Calculations on a (100)-oriented monoclinic C4H5CdN2O4P surface (space group P21/c) (terminated by H (out of CHN) over CN (out of CHN) and C2H2, from the bulk band edges) with r2SCAN+rVV10 yield an electron affinity of 3.2 eV.

With DFT-HSE06, we obtain for a (100)-oriented orthorhombic MgO5Zr2 surface (space group Cmcm) (terminated by MgO5Zr2 over MgO5Zr2, from the bulk band edges) an electron affinity of 1.2 eV.

Calculations on a (110)-oriented monoclinic B2MgO4 surface (space group C2/c) (terminated by O over B, from the bulk band edges) with DFT-HSE06 yield an electron affinity of -0.1 eV.

With DFT-HSE06, we obtain for a (10-1)-oriented monoclinic ordered In0.25Al0.75N surface (space group Cm) (terminated by N over 2 Al, N and InAlN2, from the bulk band edges) an electron affinity of 3.2 eV.

With DFT-r2SCAN, we obtain for a (10-10)-oriented hexagonal CaOSZn surface (space group P63mc) (terminated by half a layer of Zn2O2 over CaS, from the bulk band edges) an electron affinity of 2.1 eV.

With DFT-HSE06, we obtain for a (10-11)-oriented rhombohedral O8PbRb2Se2 surface (space group R-3m) (terminated by half a layer of Pb over Rb, from the bulk band edges) an electron affinity of 1.3 eV.

With DFT-HSE06, we obtain for a (31-2)-oriented monoclinic ordered Sr0.2Ca0.8Se surface (space group C2/m) (terminated by SrCa4Se5 over SrCa4Se5, from the bulk band edges) an electron affinity of 2.2 eV.

Calculations on the (100) surface of Ca3Mn2O7 (space group Cmc21) (ending in O over Ca, from the bulk band edges) with DFT-HSE06 yield an electron affinity of 2.4 eV.

With DFT-HSE06, we obtain for a (110)-oriented tetragonal FLiN8Si4Sr4 surface (space group P4nc) (terminated by half a layer of N over Si, from the bulk band edges) an electron affinity of 1.1 eV.

Calculations on a (10-10)-oriented trigonal SSe2Sr3 surface (space group P-3m1) (terminated by Sr (out of SrSe) over Se (out of SrSe) and SrS, from the bulk band edges) with DFT-HSE06 yield an electron affinity of 0.1 eV.

Calculations on the (20-1) facet of botallackite (ClCu2H3O3) (terminated by 2 O over H, from the bulk band edges) with r2SCAN+rVV10 yield an electron affinity of 5.0 eV.

With DFT-r2SCAN, we obtain for the (110) surface of ZnTiN2 (space group Pna21) (ending in TiN over N, from the bulk band edges) an electron affinity of 2.4 eV.

Calculations on a (11-20)-oriented rhombohedral O12S3TiZn surface (space group R3c) (terminated by 3 O over O, S and S2O3, from the bulk band edges) with DFT-HSE06 yield an electron affinity of 6.7 eV.

Calculations on a (11-20)-oriented hexagonal F3La surface (space group P63cm) (terminated by half a layer of F over F, from the bulk band edges) with DFT-r2SCAN yield an electron affinity of 1.9 eV.

With DFT-HSE06, we obtain for a (11-26)-oriented rhombohedral BaCa6O17P4 surface (space group R-3m) (terminated by half a layer of O over Ca, O, half a layer of O and O, from the bulk band edges) an electron affinity of 0.9 eV.

Calculations on a (100)-oriented orthorhombic BaCuO6Se2 surface (space group Pmn21) (terminated by Cu over 2 O, from the bulk band edges) with DFT-HSE06 yield an electron affinity of 3.9 eV.